Computed values

When AgCMn₆NZn [P4mm, #99] (1 + 1 superlattice) is calculated with r2SCAN, the electronic density of states near the Fermi level (within about 0.4 eV) is 0.358 states/eV per atom, the near-E_F spin polarization is -13.68 % and the maximum local spin moment is 3.109 μB.
We ran PBEsol on CoCu [P4/nmm, #129] (2 + 2 superlattice) and found that its electronic density of states near the Fermi level (within about 0.4 eV) is 0.880 states/eV per atom, its near-E_F spin polarization is -60.52 % and its maximum local spin moment is 1.655 μB.
We ran PBEsol on Ni2GeSi [Pmm2] and found that its electronic density of states near the Fermi level (within about 0.4 eV) is 0.318 states/eV per atom.
When LiMg [P3̄m1, #164] (2 + 2 superlattice) is calculated with PBE, the electronic density of states near the Fermi level (within about 0.4 eV) is 0.459 states/eV per atom.
When FeNiB2 [P21/c] (2 + 2 superlattice) is calculated with PBEsol (remark: doubtful), the electronic density of states near the Fermi level (within about 0.4 eV) is 0.478 states/eV per atom.
When CuIrMoNi [Pmmm, #47] is calculated with PBE, the electronic density of states near the Fermi level (within about 0.4 eV) is 1.099 states/eV per atom and the ω_max(Γ) of the simulation cell is 243.9 1/cm.
When MnNiSTe [P3m1, #156] is calculated with AM05, the electronic density of states near the Fermi level (within about 0.4 eV) is 0.667 states/eV per atom, the near-E_F spin polarization is 12.19 % and the maximum local spin moment is 3.200 μB.
We ran PBE on CoGe₂Ni₂PdSi₂ [Pm, #6] (1 + 1 superlattice) and found that its electronic density of states near the Fermi level (within about 0.4 eV) is 0.318 states/eV per atom.
We ran LDA on Mo₂NbTaW₂ [Aem2, #39] (2 + 2 superlattice) and found that its electronic density of states near the Fermi level (within about 0.4 eV) is 0.518 states/eV per atom.
We ran r2SCAN on GeNiPtSi [P2₁, #4] (2 + 2 superlattice) and found that its electronic density of states near the Fermi level (within about 0.4 eV) is 0.291 states/eV per atom.
We ran WC on Co₂FeNi [P3m1, #156] and found that its electronic density of states near the Fermi level (within about 0.4 eV) is 0.991 states/eV per atom, its near-E_F spin polarization is -44.75 % and its maximum local spin moment is 2.356 μB.
When La₆LuSc [Pmm2, #25] (3 + 3 superlattice) is calculated with r2SCAN, the electronic density of states near the Fermi level (within about 0.4 eV) is 1.554 states/eV per atom.